Calculated properties

G0W0@ωB97X-D3(BJ)//ωB97X-D3(BJ) predicts that gaseous Ru(allyl)I(CO)3 (name: (allyl)tricarbonyliodoruthenium) (remark: not checked against measurements) has an ionisation energy of occupied level 13, counted from the highest, degenerate levels grouped of 19.1 eV, an ionisation energy of occupied level 14, counted from the highest, degenerate levels grouped of 19.3 eV, an ionisation energy of occupied level 15, counted from the highest, degenerate levels grouped of 19.5 eV, an ionisation energy of occupied level 16, counted from the highest, degenerate levels grouped of 19.9 eV, an ionisation energy of occupied level 17, counted from the highest, degenerate levels grouped of 22.4 eV and an ionisation energy of occupied level 18, counted from the highest, degenerate levels grouped of 25.9 eV.
optB88-vdW//rev-vdW-DF2 predicts that SiH2Cl2 on CH3-covered C54 TiSi2(111) (Si-terminated, initially 10.3 CH3/nm²) (1.36 nm² cell) (remark: the same calculation in rev-vdW-DF2 missed its lab check on clean surfaces; the surface itself rearranges; the layer rearranges into a lower form than its reference; an adsorbed state may be short-lived; the layer has a lower arrangement that the search missed; may include a further rebuilding of the surface; it binds differently on the clean surface) has a change in adsorbate binding energy from the clean surface (positive = weakened, negative = strengthened) of 0.04 eV.
ωB97X-D3(BJ) predicts that the product-side complex along the gas-phase abstraction path from WCl6 + GeH3 to WCl5 + GeH3Cl (doublet) has a r(W–Cl) of the scissile bond of 2.65 Å, a W-Cl MBO (bond broken on reaction) of 0.38, a Ge–Cl separation for the bond created by the reaction of 2.21 Å and a Mayer bond order (MBO) of the Ge–Cl bond created during the reaction of 0.81.
r²SCAN predicts that a Ga atom (with a share of the trapped electrons; neighbours O at 1.94, 1.97 and 2.03 Å; nearest metal In at 2.80 Å; 4.64 Å from the defect) at interstitial H (charge -1; as a hydroxyl; nearest metals Zn at 2.4 Å, Zn at 2.5 Å, In at 2.6 Å, Ga at 2.9 Å and Ga at 3.3 Å) in a-InGaZnO (In:Ga:Zn = 2:3:1) (remark: a learned potential made the glass; metals trap two of the electrons, and in HSE06 such forms are almost never as stable as charge +1; includes a lasting rearrangement of the glass) has an additional s electron count in the atom's sphere compared with its defect-free value of 0.13.
r²SCAN gives the H-H pair (interstitial H) in Mo (Im-3m) (108-site supercell, 1.87 Å apart, sharing 2 host neighbours, each H beside 4 Mo) (remark: not checked against measurements) a binding energy (positive for attraction) of -0.118 eV.
r²SCAN predicts that one impact of a neutral 5 eV F atom on bare TiN(100) (incident along the normal, on a line that passes 1.08 Å from N at the top and 1.12 Å from Ti 0.2 Å below the top, slab at 0 K) (remark: not checked against measurements; one trajectory, not a mean) has an irreversible energy change: relaxed slab with the F and all ejecta at rest, over the untouched slab and the free projectile of -5.39 eV.
ωB97X-D3(BJ) predicts that the gas-phase protolysis Ti(OH)3Br + H2O → Ti(OH)4 + HBr has an entropy of activation at 298 K and 1 bar (singlet pathway, from separated reactants) of -152.7 J/(mol K) and a ZPE(TS) − ΣZPE(isolated reactants) for the singlet path of -4.2 kJ mol⁻¹.
a mean-field microkinetic model on r2SCAN+rVV10//rev-vdW-DF2 (worse than guessing on published processes) gives thermal atomic layer deposition of MoSi2 from MoBr4 followed by SiH4 and then H2 on the Mo/Si-terminated (110) surface of tetragonal MoSi2 (doses: 10 Pa for 2 s then 100 Pa for 10 s then 100 Pa for 10 s, with 5 s purges) (remark: this model missed its lab check; growth from the precursor alone may be false; near this end, the outcome rests on a by-product's vapour pressure, which is very unsure) an ALD process window, max. temperature (50–400 °C scanned) of 400 °C.
RPBE on r2SCAN+rVV10 geometries predicts that a shorted capacitor of polar (Pca21) HfO2 (001) between Ti-ended TiN(111) electrodes (8 cation planes thick, rock-salt TiN strained to fit the film, abrupt single-domain model, polarization counted from cubic fluorite, with 1/2 O removed and 1/2 N added for each outermost cation at its top interface, polarized toward the top interface) (remark: not checked against measurements; a band edge is near the Fermi level in r2SCAN+rVV10, so carriers may spill into the film; electrons in the film probably pin an interface's barrier) has an n-type Schottky barrier shift at the top interface with respect to the stoichiometric case of -0.93 eV.
r2SCAN-D4/SMD//B3LYP-D4 predicts that HF/H3PO4 attack on the Si–N bond of Si(OSiH3)(NH2)2–NHSiH3 (SiON cluster model) in water (3 further explicit waters, etchant at 1 mol/L, its parts already together, associative path) (remark: this method missed its lab check; in ωB97M-V/SMD it lies below a neighboring minimum, so is no barrier from that side) has a TS2 free energy referenced to the free reactants (H-transfer step, T = 25 °C) of -59.8 kJ mol⁻¹.
optB88-vdW//rev-vdW-DF2 predicts that the reaction SiH2Cl2* → SiHCl2* + H* on Co/Si-terminated CoSi(100) precovered with 3.4 CO per nm² (1.17 nm² cell) (remark: the same calculation in rev-vdW-DF2 missed its lab check on clean surfaces' barriers; the clean surface's value is doubtful) has a coverage-induced shift of the transition-state energy from its clean-surface value, both relative to the gas phase of -0.11 eV.
PBEsol ΔSCF on HSE06 geometries gives an added F atom (bonded to 1 Si at 1.60 Å; 0.7 Å into the amorphous SiO2 from the Si/SiO2 interface at the channel's upper face) at a Si dangling bond (backed by two Si and one O) with added F (charge 0; 0.1 Å into the amorphous SiO2 from the Si/SiO2 interface at the channel's upper face) in a stack of Si(001) channel with La-doped HfO2/SiO2 as gate dielectric (remark: atoms' shifts narrowly missed their lab check; one small model of the interface) a F 1s peak position in binding energy (zero at the Si VBM, one-point experimental calibration) of 685.72 eV.
rev-vdW-DF2 predicts that an ordered monolayer of the carboxylic acid C7H6O2 (R-COOH → RCOO* + ½ H2, R = phenyl) on bare Ir(111) (5.24 molecules per nm², 2 per cell) (remark: this kind of calculation missed its lab check; such changes were mostly too negative) has a coating-induced work function change of -2.48 eV.
r2SCAN+rVV10 gives a ZrSSe monolayer (Se-Zr-S from the bottom) on SnS2, the upper layer displaced by 1/6 of the long diagonal of the cell relative to AbC CaB stacking (sites lettered from the bottom, anions in capitals, strained to a common lattice, AbC AbC is at 1/3) (remark: not checked against measurements) an E − E(AbC AbC) of 52.39 meV per unit cell, an interlayer distance between facing atomic planes of 3.453 Å and a potential step ΔV (upper minus lower vacuum) of -19.8 mV.
PBE0-D4//rev-vdW-DF2 predicts that solid Sn(PMe3)2Cl4 (molecular crystal, space group P21/c, 2 formula units per primitive cell) (remark: the same calculation in rev-vdW-DF2 missed its lab check on differences between like compounds; melting and decomposition are ignored; this method overstates metal-organics' vapor pressures, on average over tenfold; a very soft mode may overstate the entropy and pressure) has a log₁₀[p_vap(200 °C)/Pa] of 1.8.
optB88-vdW//rev-vdW-DF2 gives CH3N(CH2)CH3 adsorbed on Al/Cu-terminated η2-CuAl(001) (axes b < c < a) (remark: the same calculation in rev-vdW-DF2 missed its lab check) a formation energy (gas-phase references: CH4, NH3, H2) of 1.40 eV.
rev-vdW-DF2//r2SCAN+rVV10 predicts that the removal of one surface atom as ZrO2(g) on clean ZrN(100) surface after uptake of 4.8 O atoms/nm² (0.84 nm² cell) (remark: not checked against measurements; a rebuilt layer, which a real surface needn't reach; an upper bound) has a ΔE_removal at the most favorable site found, with any ligands drawn from the surface of 10.40 eV.
LAK with a full core hole on r2SCAN geometries gives an O atom (of a hydroxyl; neighbours Ga at 1.93 Å (which has 4 O), Zn at 2.07 Å (4 O), Zn at 2.31 Å (5 O); H at 0.969 Å; 0.97 Å from the defect) at interstitial H (charge +1; as a hydroxyl; nearest metals Ga at 2.5 Å, Zn at 2.6 Å, Zn at 2.9 Å, Zn at 2.9 Å and Zn at 3.0 Å) in non-crystalline Ga-Zn oxide of metal composition Ga:Zn = 1:5 (1 eV broadening, energy scale calibrated to ZnO's measured peak) (remark: not checked against measurements; a learned potential made the glass) an O K-edge absorption intensity at the top of peak 1 of 3 (as a cross section) of 1.17 Mb, a X-ray absorption cross-section σ at the 2nd of 3 O K-edge peaks of 0.81 Mb and a σ_abs at the 3rd of 3 O K-edge peaks of 0.38 Mb.
HSE06 gives Zr-site Pb (PbZr) in m-ZrO2 (charge -1, spin 1/2, about C1 symmetry, nucleus: Zr with 7 O at 2.00 to 2.28 Å, 3.95 Å from the atom with the most spin) (remark: this charge is never the stable one) a ⁹¹Zr quadrupole coupling constant CQ of -27.9 MHz, a quadrupolar asymmetry parameter ηQ of 0.85, an integrated spin magnetization in the atom's Voronoi volume of 0.009 electrons, a l = 0 projected spin population in the atom's PAW sphere of 0.001 electrons and a Nd↑ − Nd↓ in the atom's PAW sphere of 0.008 electrons.
HSE06 predicts that a B-on-N antisite defect (BN) in h-BN (at the measured lattice, charge +1, spin 1/2, about C1 symmetry, nucleus: B with 2 N at 1.44 to 1.45 Å and 1 B at 1.69 Å, 1.69 Å from the atom with the most spin) (remark: the state is in doubt) has a boron-11 quadrupole coupling constant (QCC) of 4.43 MHz, a quadrupolar asymmetry parameter ηQ of 0.19, an integrated spin magnetization in the atom's Voronoi volume of 0.011 electrons, a l = 0 projected spin population in the atom's PAW sphere of -0.001 electrons and a local p-channel spin population (PAW-sphere projection) of 0.001 electrons.
HSE06 ΔSCF on r2SCAN geometries predicts that Cl on O's site next to Ga on Al's site in α-Al2O3 (R-3c) (charge -1, atom: Ga with 3 O at 2.04 to 2.16 Å and 1 Cl at 2.55 Å, part of the defect) (remark: such values missed their lab check, which had only other elements) has a Ga 2p core-level binding energy shift relative to substitutional Ga on the Al site in charge state 0 of -2.52 eV.
r2SCAN on r2SCAN+rVV10 geometries gives a free-standing (101) film of 6 cation layers cut from tetragonal (P42/nmc) Hf0.5Zr0.5O2 (indexed on a 3.6 × 3.6 × 5.2 Å cell, Hf and Zr in alternate planes, 1×2 cell, bare, doped with 2 Y for Hf and 1 O vacancy per 90 Å² cell, dopants in the middle layers) (remark: not checked against measurements) a dopant formation energy with bixbyite Y2O3 as source and monoclinic HfO2 as sink of -0.215 eV per Y.
ωB97X-D3(BJ) gives the gas-phase TS for protolytic formation of Sn(OH)2Cl2 from Sn(OH)Cl3 and H2O with release of HCl (singlet path) a length of the developing hydrogen–chlorine bond of 1.49 Å and a Mayer bond order of the forming H-Cl bond of 0.60.
LAK on r2SCAN geometries predicts that an O atom (bonded to 3 In and 1 Zn; to 1 In and 2 Zn without the defect; 2.68 Å from the defect) at an O vacancy with one H 3.7 Å away (charge -1; as H on metal; the missing O was bonded to 1 In and 2 Zn; the metals nearest to the vacant site are Zn at 1.7 Å, In at 1.8 Å, Zn at 1.8 Å, Zn at 3.0 Å and In at 3.4 Å) in non-crystalline In-Zn oxide of metal composition In:Zn = 2:1 (remark: such values missed their lab check; a learned potential made the glass; it may ionize in a larger cell; metals trap two of the electrons, and in HSE06 such forms are almost never as stable as charge +1; the sign means little, as η is near 1) has a ¹⁷O NMR quadrupolar coupling parameter C_Q of -1.83 MHz.
HSE06 on r2SCAN geometries gives an O atom (bonded to 3 Ga at 1.90 to 1.98 Å) in non-crystalline Ga-Zn oxide of metal composition Ga:Zn = 5:1 (defect-free, quenched sample 6) (remark: such values missed their lab check; a learned potential made the glass) a ¹⁷O NMR quadrupolar coupling parameter C_Q of 3.51 MHz.
HSE06-D3(BJ)//r2SCAN+rVV10 with a ωB97M-V cluster correction gives the etch step (*N)SiF3 + HF(g) + NH3(g) → *NH + NH3(g) + SiF4(g) (HF breaking the last Si-N back bond, with NH3 as the proton's relay; once the site has reacted with 2 HF; the site also has a dative bond to *NH2) on β-Si3N4(10-10) with 4.5 × 10¹⁴ NH2/cm² and 4.5 × 10¹⁴ NH/cm² (1.32 nm² cell) (remark: not checked against measurements) a co-adsorption energy of the two reactant molecules (negative if bound) of -1.38 eV, a reaction energy from separated reactants to separated products of -0.31 eV, a reaction energy before product desorption (relative to isolated reactants) of -1.90 eV and a desorption energy E_des of both gas-phase products of 1.59 eV.
PBEsol predicts that Al,Gd-codoped m-Hf0.5Zr0.5O2 (P21/c), 3.12% Al and 3.12% Gd per cation site, compensating V_O on 1.56% of O sites (stress-free, one quasi-random Hf15Zr15AlGdO63 cell) (remark: not checked against measurements) has an energy referenced to the polar Pca21 structure of -52.0 meV per formula unit.
r²SCAN predicts that oxygen vacancy with incorporated nitrogen near the interface between amorphous La2O3 and the amorphous SiO2 beneath it (1.8 Å into the amorphous La2O3 from interface 1) (remark: one site in one model; includes a wider rearrangement of the stack; the same calculation in HSE06 missed its lab check) has a (+1/-1) charge transition level above the VBM of amorphous La2O3 of 1.83 eV.
optB86b-vdW on r2SCAN geometries predicts that interstitial Ir diffusion in Ta5N6 (#193) (remark: not checked against measurements; may be a little too low, as the path may rely on the cell's periodic images) has an activation energy for migration within the (001) plane of 2.95 eV, an upper bound on the migration barrier for three-dimensional diffusion of 4.07 eV and a transition-state solution energy of Ir, highest saddle, vs. elemental bulk Ir of 8.38 eV.
HSE06 on r2SCAN geometries predicts that an O atom (bonded to 3 In and 1 Zn; 3.23 Å from the defect) at an O vacancy holding one H (charge -1; as H on metal; the missing O was bonded to 4 In; nearest metals In at 2.0 Å, In at 2.5 Å, In at 2.5 Å, Ga at 2.7 Å and In at 3.2 Å) in a-InGaZnO (In:Ga:Zn = 10:1:1) (remark: such values missed their lab check; a learned potential made the glass; it may ionize in a larger cell; metals trap two of the electrons, and in HSE06 such forms are almost never as stable as charge +1; includes a lasting rearrangement of the glass) has a ¹⁷O NMR quadrupolar coupling parameter C_Q of 3.40 MHz.
r2SCAN+rVV10 on r2SCAN geometries predicts that cleavage through a sheet of interstitial H in the (10-10) plane of GaN (P63mc) (wurtzite structure, 6.04 H per nm² or 1 per primitive cell of the plane, neutral cell, cut between atomic planes 1.84 Å apart, with Ga and N outermost on both sides) (remark: not checked against measurements; the guests shear the closed cell, which makes the changes in the works too low) has a change in unrelaxed cleavage energy per H atom with respect to the pristine crystal of -3.25 eV, an ideal cleavage strength (rigid separation, estimated at the opening where the r2SCAN stress peaks) of 21.2 GPa and a relative change in maximum cleavage stress with respect to the pristine crystal, estimated at the separation where the r²SCAN traction peaks of -45.0 %.
HSE06 + one-dimensional multiphonon theory gives a vacant Cd site (VCd) in CdTe (net spin 1 μB at charge -1 and 0 μB at charge -2) (remark: one charge is never the lowest (negative U); other routes probably dominate; such values missed their lab check badly, and real capture can be far faster) an electron trapping cross-section at 300 K, direct multiphonon mechanism, trap charge -1 before capture of 9.9e-23 cm², an electron trapping cross-section at 450 K, direct multiphonon mechanism, trap charge -1 before capture of 9.2e-21 cm², a nonradiative electron capture coefficient at 300 K, direct multiphonon emission, for a center initially in charge state -1 of 3.7e-15 cm³/s and a thermal activation energy of σn near 300 K, electron capture at q = -1 of 0.34 eV.